Compound	Space group	Case	Functional	Remark	Result
Y4SiPTe2	P2/m	-	HSE06	-	density of states within about 0.4 eV of the Fermi energy 0.245 states/eV per atom
Ir8Ni2V(100) surface	No. 12	thickness t = 6.5 Å	HSE06	doubtful: it includes the strain energy of another functional's geometry	γ_surf 2.74 J/m^2
Ta2BP	P63/mmc	neutral Ta vacancy, 32-atom cell, from the pure elements	PBEsol	-	formation energy 5.94 eV
CV3Zr3	No. 227	B(C), substituted fraction x = 1/4	HSE06	-	density of states within about 0.4 eV of the Fermi energy 0.976 states/eV per atom
AuC2InTi4(11-20) surface	No. 187	thickness t = 7.7 Å	WC	doubtful: it includes the strain energy of another functional's geometry	γ_surf 2.40 J/m^2
IrSi2Ti2(100) surface	No. 127	thickness t = 9.1 Å	HISS	-	WF 4.36 eV
I3InSn(110) surface	No. 12	thickness t = 8.6 Å	r2SCAN+SOC	doubtful: it includes the strain energy of another functional's geometry	γ_surf 0.09 J/m^2
Cr2AlC (chromium aluminum carbide)	No. 160	(11-20)-oriented surface, thickness t = 8.4 Å	LDA	-	density of states within about 0.2 eV of the Fermi energy 0.764 states/eV per atom; spin polarization P close to the Fermi level 22.68 %; maximum atom-resolved spin moment 2.583 μ_B